r2SCAN+rVV10 predicts that TaTiNbOx glass (Ta:Ti:Nb = 56:37:7) (remark: a learned potential made the glass) has a mean Z*_Nb of 6.09 e, a mean Z*_O of -2.55 e, a mean Z*_Ta of 6.35 e and a mean Z*_Ti of 5.05 e.
r2SCAN+rVV10 gives HfAlZrTiOx glass (Hf:Al:Zr:Ti = 60:19:16:5) (remark: a learned potential made the glass) a mean Z*_Al of 3.02 e, a mean Z*_Hf of 4.95 e, a mean Z*_O of -2.40 e, a mean Z*_Ti of 4.58 e and a mean Z*_Zr of 5.00 e.